Computed values

Crystal, Space group, Method, Remark, Mixing enthalpy with respect to I4/mmm Cs2AgCuBr6 and I4/mmm Cs2AgCuCl6 [meV atom⁻¹]
Cs2AgCuBr5Cl, I4mm, DFT-PBEsol, -, 1.784
Cs2AgCuBr3Cl3, Fmm2, rSCAN, doubtful: it includes the strain energy of another functional's geometry, 2.228